{"formula": "La₆AuIn", "sg": "I4/mmm, #139", "xc": "r2SCAN", "volume per atom [Å3/atom]": 32.3}